| compound | case | method | remark | activation barrier from the separately adsorbed reactants [eV] |
|---|---|---|---|---|
| surface reaction CH3CHC(O)CHC* + O* ⟶ CH3CC(O)CHC* + OH* on the Ru(0001) slab | - | optB88-vdW//rev-vdW-DF2 | the same calculation in rev-vdW-DF2 missed its lab check | 1.92 |
| the reaction Al(CH3)3* + MoF6* → Al(CH3)3F* + MoF5* on Mo(110) | - | optB88-vdW//rev-vdW-DF2 | the same calculation in rev-vdW-DF2 missed its lab check; an adsorbed state has a lower form, perhaps behind a barrier; only an estimate, as no saddle converged; the top lies below the separated reactants or products | -0.58 |
| surface reaction CH2CHCHCH2O* + O* ⟶ CH2CHCHCHO* + OH* on the Rh(211) slab | - | RPBE//rev-vdW-DF2 | - | 1.47 |
| surface reaction NH2* + O* ⟶ NH* + OH* on the Ni(111) slab | - | rev-vdW-DF2 | this method missed its lab check | 1.00 |
| surface reaction CCHCHCCCHO* + O* ⟶ CCHCHCCCO* + OH* on the Ir(211) slab | - | rev-vdW-DF2 | this method missed its lab check | 1.66 |
| reaction of adsorbed NH3 with adsorbed Cl to form adsorbed NH2 and adsorbed HCl on the Al-terminated (001) surface of θ-phase CuAl2 | - | r²SCAN+rVV10//rev-vdW-DF2 | the same calculation in rev-vdW-DF2 missed its lab check; a lower minimum lies just before the saddle | 1.78 |
| Al(CH3)3F* + IrF5* → Al(CH3)2F* + Ir(CH3)F5* step on the (110) surface of IrAl with mixed Al/Ir termination | - | rev-vdW-DF2 | this method missed its lab check; probably too high; only an estimate, as no saddle converged | 1.72 |
| conversion of Si3H8* + F* to SiH3SiH2SiH2* + HF* on the Si termination of C49-TiSi2(021) (cell axes a < c < b) | - | optB88-vdW//rev-vdW-DF2 | the same calculation in rev-vdW-DF2 missed its lab check; an adsorbate has partly split; the surface itself rearranges; a lower path, on which other bonds change too, may exist; a much lower path may exist | 2.12 |
| reaction between surface-bound Zn(C2H5) and H that leaves Zn and C2H6 adsorbed on the (0001) plane of cobalt | - | rev-vdW-DF2 | this method missed its lab check | 1.53 |
| reaction Cu(iPr-amd)* + H* → Cu* + HiPr-amd* on Cu(111) | HiPr-amd: N,N'-diisopropylacetamidine, iPr-amd: N,N'-diisopropylacetamidinate | rev-vdW-DF2 | this method missed its lab check; the saddle is only one stage's, and another may be higher; DFT didn't follow the whole path | 0.77 |
| reaction MoF* + H* → Mo* + HF* on Mo/N-terminated β-Mo2N(001) | - | RPBE//rev-vdW-DF2 | the saddle is only one stage's, and another may be higher; DFT didn't follow the whole path | 2.21 |
| the reaction CH3C(CH2)N* + O* → CH3C(CH)N* + OH* on W(110) | - | rev-vdW-DF2 | this method missed its lab check | 1.25 |
| NH3(a) + Cl(a) → NH2(a) + HCl(a) step at the silicon-terminated (011) plane of the MnP-type phase of RhSi (indexed with b < a < c) | - | RPBE//rev-vdW-DF2 | a lower minimum lies just before the saddle | 1.27 |
| elementary step ScHBr2* + H* → ScBr2* + H2* on Al/Sc-terminated Al3Sc(111) | - | rev-vdW-DF2 | this method missed its lab check; the saddle is only one stage's, and another may be higher; DFT didn't follow the whole path | 0.86 |
| the reaction CH2C(CH)O* + O* → CH2C(C)O* + OH* on Pt(111) | - | optB88-vdW//rev-vdW-DF2 | the same calculation in rev-vdW-DF2 missed its lab check | 1.46 |
| elementary step CoH(PF3)4* + H* → Co(PF3)4* + H2* on Al/Co-terminated CoAl(110) | - | optB88-vdW//rev-vdW-DF2 | the same calculation in rev-vdW-DF2 missed its lab check; only an estimate, as no saddle converged | 0.65 |
| formation of NH* and OH* from NH2* and O* on Al-terminated γ-TiAl(110) | - | r²SCAN+rVV10//rev-vdW-DF2 | the same calculation in rev-vdW-DF2 missed its lab check; the saddle has no imaginary mode on a rigid slab; a lower minimum lies just before the saddle; the slab's lower magnetic state isn't used | 1.08 |
| reaction TaI5* + SiCl3* → TaI4* + SiCl3I* on the Si-terminated TaSi2(10-12) surface | - | rev-vdW-DF2 | this method missed its lab check; the barrier may be far too high, as the path may not begin at the reactant's lowest pose; only an estimate, as no saddle converged; further bonds break past the saddle | 0.87 |
| reaction Ni(CH2CHCH2)(Cp)* + H* → Ni(Cp)* + CH3CHCH2* on Ni-terminated δ-Ni2Si(100) (axes b < a < c) | - | r²SCAN+rVV10//rev-vdW-DF2 | the same calculation in rev-vdW-DF2 missed its lab check; only an estimate, as no saddle converged | 0.82 |
| reaction Al(C2H5)3* + RuCl4* → Al(C2H5)3Cl* + RuCl3* on the Al-terminated RuAl(100) surface | - | r²SCAN+rVV10//rev-vdW-DF2 | the same calculation in rev-vdW-DF2 missed its lab check; close to its periodic image, so may depend on the cell's size; only an estimate, as no saddle converged | 0.55 |
| reaction Al(C2H5)3Cl* + Ta(CH3)3Cl* → Ta(C2H5)(CH3)3Cl* + Al(C2H5)2Cl* on the Al-terminated Al3Ta(110) surface | - | optB88-vdW//rev-vdW-DF2 | the same calculation in rev-vdW-DF2 missed its lab check; the barrier may be too low, as DFT didn't follow the whole path; a much lower path may exist; an earlier saddle may be higher | 1.91 |
| NH2* + O* → NH* + OH* on the Si-terminated PtSi(011) surface (b < a < c) | - | RPBE//rev-vdW-DF2 | the surface itself rearranges | 0.46 |
| reaction MoF5* + SiCl3* → MoF4* + SiCl3F* on Si-terminated hexagonal MoSi2(10-11) | - | RPBE//rev-vdW-DF2 | the surface itself rearranges; further bonds break past the saddle | 1.32 |
| the reaction Rh(CH3)Cl2* + H* → RhCl2* + CH4* on Al/Rh-terminated RhAl(110) | - | optB88-vdW//rev-vdW-DF2 | the same calculation in rev-vdW-DF2 missed its lab check | 0.73 |